{"formula": "TmNiGe", "sg": "Pnma", "case": "(101) surface, no spin", "xc": "DFT-r2SCAN", "γ_surf [J/m²]": 1.30}
{"formula": "(102)-oriented tetragonal ZnAl2GeN4 surface", "sg": "I-42m, No. 121", "xc": "r2SCAN+rVV10", "γ_surf [J/m²]": 2.52}
{"formula": "(100)-oriented orthorhombic V3BO6 surface", "sg": "Pnma, No. 62", "xc": "DFT-r2SCAN", "γ_surf [J/m²]": 1.45}
{"formula": "(111)-oriented cubic Er3Pd8Sb4 surface", "sg": "Fm-3m, No. 225", "xc": "DFT-r2SCAN", "γ_surf [J/m²]": 1.17}